r2SCAN gives IrMoPt2 (No. 25) a CIELAB lightness of 86, a CIELAB a* of 0.00, a b* (CIELAB color) of -1 and a metric chroma C*ab of 2.
r2SCAN predicts that B2EuRh3 (No. 191) has a CIELAB lightness of 76, a CIELAB a* of 0.00, a b* (CIELAB color) of 8 and a metric chroma C*ab of 8.
r2SCAN predicts that CuInO3 (No. 160) has a CIELAB lightness of 59, a CIELAB a* of -2, a b* (CIELAB color) of -3 and a metric chroma C*ab of 4.
r2SCAN gives Zr4GaSi (P4/mcc) a CIELAB lightness of 76, a CIELAB a* of 0.00, a b* (CIELAB color) of 1 and a metric chroma C*ab of 1.
r2SCAN predicts that ordered Nb2In0.5Ga0.5B (No. 187) has a CIELAB lightness of 73, a CIELAB a* of 2, a b* (CIELAB color) of -3 and a metric chroma C*ab of 4.
r2SCAN+rVV10 gives CoPtTe4 (No. 12) a CIELAB lightness of 81, a CIELAB a* of -3, a b* (CIELAB color) of 3 and a metric chroma C*ab of 4.
r2SCAN predicts that Y3As2S (Immm) has a CIELAB lightness of 58, a CIELAB a* of -1, a b* (CIELAB color) of -6 and a metric chroma C*ab of 6.
r2SCAN gives Rh3Se8 (No. 148) a CIELAB lightness of 74, a CIELAB a* of -4, a b* (CIELAB color) of 1 and a metric chroma C*ab of 4.
r2SCAN gives Ba3In2Pd4 (No. 12) a CIELAB lightness of 75, a CIELAB a* of 0.00, a b* (CIELAB color) of 6 and a metric chroma C*ab of 6.
r2SCAN predicts that Ru2Ti3 (No. 123) has a CIELAB lightness of 81, a CIELAB a* of 0.00, a b* (CIELAB color) of 0.00 and a metric chroma C*ab of 0.00.
r2SCAN gives AgGaMg2 (No. 123) a CIELAB lightness of 92, a CIELAB a* of 5, a b* (CIELAB color) of 3 and a metric chroma C*ab of 6.
r2SCAN predicts that Y2Sc3S7 (C2/m) has a CIELAB lightness of 51, a CIELAB a* of -2, a b* (CIELAB color) of -9 and a metric chroma C*ab of 9.
r2SCAN gives Sc4TcTl3 (No. 123) a CIELAB lightness of 78, a CIELAB a* of -1, a b* (CIELAB color) of 0.00 and a metric chroma C*ab of 1.
r2SCAN gives Hf4AlGe7 (I-4m2) a CIELAB lightness of 80, a CIELAB a* of 0.00, a b* (CIELAB color) of 2 and a metric chroma C*ab of 2.
r2SCAN+rVV10 predicts that SSeTi (No. 11) has a CIELAB lightness of 69, a CIELAB a* of 7, a b* (CIELAB color) of 19 and a metric chroma C*ab of 20.
r2SCAN predicts that AlNi2Zr (No. 225) has a CIELAB lightness of 73, a CIELAB a* of -1, a b* (CIELAB color) of 0.00 and a metric chroma C*ab of 1.
r2SCAN gives Ca2Ni3 (Cmce) a CIELAB lightness of 79, a CIELAB a* of 1, a b* (CIELAB color) of 1 and a metric chroma C*ab of 2.
r2SCAN gives AuCuPtSc (No. 119) a CIELAB lightness of 80, a CIELAB a* of -3, a b* (CIELAB color) of 4 and a metric chroma C*ab of 5.
r2SCAN predicts that BaAg6Ge2 (P4/mmm) has a CIELAB lightness of 83, a CIELAB a* of -6, a b* (CIELAB color) of 2 and a metric chroma C*ab of 6.
r2SCAN predicts that Ge2TaTi2 (No. 127) has a CIELAB lightness of 76, a CIELAB a* of 0.00, a b* (CIELAB color) of 3 and a metric chroma C*ab of 3.
r2SCAN gives Ni3Sn2Y (No. 189) a CIELAB lightness of 74, a CIELAB a* of 0.00, a b* (CIELAB color) of 5 and a metric chroma C*ab of 5.
r2SCAN predicts that C2Nb4Si (No. 63) has a CIELAB lightness of 80, a CIELAB a* of 1, a b* (CIELAB color) of 6 and a metric chroma C*ab of 6.
r2SCAN gives ScTiCoRu (P4mm) a CIELAB lightness of 77, a CIELAB a* of 0.00, a b* (CIELAB color) of -1 and a metric chroma C*ab of 1.
r2SCAN predicts that AlIr5Ta4 (No. 47) has a CIELAB lightness of 76, a CIELAB a* of -1, a b* (CIELAB color) of -3 and a metric chroma C*ab of 3.
r2SCAN gives B2Co3Hf (No. 191) a CIELAB lightness of 78, a CIELAB a* of 4, a b* (CIELAB color) of 0.00 and a metric chroma C*ab of 4.
r2SCAN predicts that Mg4Sn3Zn (No. 123) has a CIELAB lightness of 91, a CIELAB a* of 0.00, a b* (CIELAB color) of -3 and a metric chroma C*ab of 3.
r2SCAN predicts that AlRuY4 (No. 15) has a CIELAB lightness of 75, a CIELAB a* of 1, a b* (CIELAB color) of 0.00 and a metric chroma C*ab of 1.
r2SCAN gives BaCa2Ag2 (Cmc21) a CIELAB lightness of 83, a CIELAB a* of 7, a b* (CIELAB color) of 9 and a metric chroma C*ab of 11.
r2SCAN predicts that Au8Sn (No. 71) has a CIELAB lightness of 86, a CIELAB a* of 4, a b* (CIELAB color) of 14 and a metric chroma C*ab of 14.
r2SCAN gives O6PaRb2W (No. 225) a CIELAB lightness of 35, a CIELAB a* of 1, a b* (CIELAB color) of -11 and a metric chroma C*ab of 11.
r2SCAN predicts that C5MoTi4 (No. 166) has a CIELAB lightness of 72, a CIELAB a* of 1, a b* (CIELAB color) of -3 and a metric chroma C*ab of 3.
r2SCAN gives Eu3Ga4Ge6 (No. 12) a CIELAB lightness of 77, a CIELAB a* of 0.00, a b* (CIELAB color) of -2 and a metric chroma C*ab of 2.